DFT results

DFT-LDA predicts that CsMgBr3 in P6_3/mmc has a theoretical smallest direct gap of 3.743 eV.

HSE06 hybrid DFT predicts that a Nb2Ni3Si(10-10) slab in P6_3/mmc (thickness t = 12.5 Å) (remark: doubtful: it includes the strain energy of another functional's geometry) has a surface energy of 2.45 J/m2.

r2SCAN meta-GGA predicts that the point defect Mg_Si (site 1 of 2) in alpha-Si3N4 in P31c (1 out of 12) has a net spin moment of the cell of 2 μB and a largest spin moment on one atom of 0.460 μB.

MS-PBEl gives Ca2CoCu2O5 in Cmmm (remark: doubtful: it includes the strain energy of another functional's geometry) an energy of formation of -1.52 eV/atom.

PET-MAD-S 1.6 (machine-learned potential) gives Ti3Ge in Cmcm a shear modulus (Hill average) of 49.01 GPa, a Young's modulus (Hill average) of 129.8 GPa, a Poisson's ratio (Hill average) of 0.325, a longitudinal speed of sound in a polycrystal of 5.794 km/s, a transverse speed of sound in a polycrystal of 2.953 km/s and an elastic Debye temperature of 391.2 K.

r2SCAN meta-GGA gives InAl4P3As2 in Imm2 an energy of formation of -0.62 eV/atom.

r2SCAN meta-GGA predicts that a Zr2Co2Au(100) slab in P4/mbm (thickness t = 10.3 Å) has a surface energy of 2.06 J/m2.

r²SCAN+SOC gives a Ti2Pd2In(100) slab in P4/mbm (thickness t = 11.0 Å) a work function of 3.87 eV.